Calculated properties

Calculations on Mo thermal ALD process Mo(C6H6)(CO)3/1,3-cyclohexadiene on Mo(110) (doses: 10 Pa for 2 s then 100 Pa for 10 s, with 5 s purges, chd: 1,3-cyclohexadiene) with a mean-field microkinetic model on r2SCAN+rVV10//rev-vdW-DF2 (worse than guessing on published processes) (remark: this model missed its lab check; the model has no sink for the precursor's carbon, so any that stays limits growth; no growth of Mo, with solid C favoured; that may be false, as this functional puts deposition too far uphill) yield a net growth per cycle of molybdenum at a deposition temperature of 300 °C of 0.00 atoms/nm².